Calculated properties

Calculations on the CHCHCHCC/Cu(111) adsorption system with rev-vdW-DF2 yield a shortest bond from adsorbate C to surface Cu of 1.98 Å, a longest C-C bond length within the adsorbate of 1.42 Å and a longest C-H bond length within the adsorbate of 1.12 Å.